Calculated properties

[DFT-PBEsol] tetragonal Cd3 Cu1 Th8 (No. 89), substitutional Al impurity at the Cd site (site 3 of 3), 1 of 6 replaced: N(E) within ~0.4 eV of E_F = 1.179 states/eV per atom
[DFT-PBE] tetragonal Au3 Ti1(100) surface (No. 139), 6.4 Å thick film: N(E) within ~0.2 eV of E_F = 0.818 states/eV per atom, largest local magnetic moment (spin contribution) = 0.000 Bohr magnetons
[TPSS] monoclinic Pb2 S3 Sn1(010) surface (No. 11), 4.2 Å thick film: IP = 4.8 eV
[MACE-MPA-0 (machine-learned potential)] Zr5CN4 (R-3m), neutral Zr vacancy (site 3 of 3), 30-atom cell, from the pure elements: E_form = 5.0 eV
[DFT-PBE] orthorhombic ordered Ta0.5Nb0.5N (No. 25): N(E) within ~0.4 eV of E_F = 0.087 states/eV per atom
[GLLB-SC] monoclinic ordered MgSn0.5Si0.5N2 (No. 7): orientationally averaged effective hole mass (harmonic average) = 1.376 mₑ
[DFT-PBE] Al1 Ni1, (110)-oriented slab, roughly 10 Å in thickness, outermost Al sites occupied by W: mean nearest-neighbour distance = 2.481 Å, vertical distance between the top and bottom atoms = 8.579 Å, nearest-neighbor distance between a substituted site and the rest of the film = 2.523 Å
[DFT-PBEsol] monoclinic ordered GaP0.25As0.25Sb0.5(010) surface (No. 8), 6.2 Å thick film: mean nearest-neighbour distance = 2.449 Å, slab thickness d between the centres of the outermost atoms = 4.819 Å, min. internuclear distance = 2.321 Å
[DFT (LDA)] orthorhombic silicon(IV) oxide(110) surface (No. 20), 4.3 Å thick film: IP = 8.7 eV; vs expt.: SiO2 (amorphous): ionisation energy 9.4 eV
[SevenNet-0 (machine-learned potential)] triclinic Cd3 Mg1 S6 Zn2 (No. 1), neutral antisite S on the Cd sublattice (site 3 of 3), relative to the pure elements, supercell of 24 atoms: E_form = 2.9 eV
[DFT (LDA)] trigonal Hf1 Nb1 S4 (No. 164), substitutional Ta impurity at the Hf site, 1 of 4 replaced (remark: doubtful: it includes the strain energy of another functional's geometry): energy of substitution = 1.4 eV
[DFT (r2SCAN)] rhombohedral elemental antimony(11-20) surface (No. 166), 10.9 Å thick film (remark: doubtful: it includes the strain energy of another functional's geometry): surface energy = 0.4 J/m2
[rev-vdW-DF2] hexagonal Cl2 Sb2 W1 Zr1 (No. 187): N(E) within ~0.4 eV of E_F = 0.446 states/eV per atom
[DFT-PBE] BaCaZnN2 (Cmcm): volume = 20 Å³/atom
[PBE0@PBE] trigonal Al1 As1 Ga2 P2 (No. 156): calculated minimum vertical band gap = 2.904 eV
[DFT-PBEsol] KLaSiCO6 (Pmn21): volume = 15 Å³/atom